DFT results

monoclinic hafnia (P2$_{1}$/c), Cu–Al defect pair ($\mathrm{Cu_{i}}$–$\mathrm{Al_{Hf}}$), most stable configuration of each charge state by DD-r²SCAN (remark: not checked against measurements) → algebraically smallest eigenvalue of P$_{ij}$, the elastic dipole tensor, in the 0 charge state (positive if the crystal expands) -7.0 eV, second-largest principal component of the elastic dipole tensor for charge state 0 (positive if the defect expands the lattice) 1.7 eV, largest eigenvalue of the defect force-dipole tensor at charge 0 (positive when the defect expands the lattice) 6.6 eV
4H-silicon carbide, O–Ga defect pair ($\mathrm{O_{C}}$–$\mathrm{Ga_{Si}}$), most stable configuration of each charge state by HSE06 (remark: not checked against measurements) → lowest eigenvalue of the elastic dipole tensor in charge state -1, with the Fermi level at the VBM (positive for lattice expansion) -2.2 eV, intermediate principal component of the defect elastic dipole in charge state -1, Fermi energy at the valence-band maximum, positive for a defect that expands the host 9.7 eV, maximum principal elastic dipole, charge -1, E$_{F}$ − E$_{VBM}$ = 0 (positive for expansion) 22.0 eV
hexagonal gallium nitride, Nb-for-Ga substitution, most stable configuration of each charge state by HSE06 (remark: not checked against measurements) → lowest eigenvalue of the elastic dipole tensor in charge state +2, with the Fermi level at the VBM (positive for lattice expansion) 2.7 eV, intermediate principal component of the defect elastic dipole in charge state +2, Fermi energy at the valence-band maximum, positive for a defect that expands the host 10.8 eV, maximum principal elastic dipole, charge +2, E$_{F}$ − E$_{VBM}$ = 0 (positive for expansion) 10.8 eV
quartz (silica) (P3$_{2}$21), Sn–Mg defect pair ($\mathrm{Sn_{Si}}$–$\mathrm{Mg_{Si}}$), most stable configuration of each charge state by HSE06 (remark: not checked against measurements) → lowest eigenvalue of the elastic dipole tensor in charge state -2, with the Fermi level at the VBM (positive for lattice expansion) 0.0 eV, intermediate principal component of the defect elastic dipole in charge state -2, Fermi energy at the valence-band maximum, positive for a defect that expands the host 5.0 eV, maximum principal elastic dipole, charge -2, E$_{F}$ − E$_{VBM}$ = 0 (positive for expansion) 10.9 eV
α-aluminum oxide, Ge–C defect pair ($\mathrm{Ge_{Al}}$–$\mathrm{C_{Al}}$), most stable configuration of each charge state by r2SCAN (remark: not checked against measurements) → lowest eigenvalue of the elastic dipole tensor in charge state +2, with the Fermi level at the VBM (positive for lattice expansion) -4.1 eV, intermediate principal component of the defect elastic dipole in charge state +2, Fermi energy at the valence-band maximum, positive for a defect that expands the host -4.1 eV, maximum principal elastic dipole, charge +2, E$_{F}$ − E$_{VBM}$ = 0 (positive for expansion) 22.8 eV